First-principles data

formula & system & functional & remark & isotropic ¹³C hyperfine coupling a [MHz] & axial ¹³C hyperfine coupling b (A∥ = a + 2b) [MHz] \\
\hline
cubic diamond (C) & S_{C}–B_{C} center, charge 0, spin 1/2, about Cs symmetry, nucleus: C with 3 C at 1.51 to 1.54 Å and 1 S at 1.76 Å, 1.76 Å from the atom with the most spin & r2SCAN on HSE06 geometries & in a test radical the isotropic part was over 25% off the all-electron value & 126 & 6.61 \\
4H-SiC & Be_{Si}–Al_{Si} center, 4H polytype, charge -1, spin 1, on the hexagonal site of Si and the hexagonal site of Si, about C1 symmetry, nucleus: C with 3 Si at 1.85 to 1.87 Å and 1 Al at 2.01 Å, 5.46 Å from the atom with the most spin & r2SCAN on HSE06 geometries & the ground state is unsure; in a test radical the isotropic part was over 25% off the all-electron value & 10.5 & 5.78 \\
hexagonal BN & C_{N}–C_{B} center, at the measured lattice, charge -1, spin 1/2, about C2v symmetry, nucleus: C with 1 C at 1.40 Å and 2 B at 1.48 Å, part of the defect, 1.4 Å from the atom with the most spin & r2SCAN on HSE06 geometries & in a test radical the isotropic part was over 25% off the all-electron value & -27.4 & 1.38 \\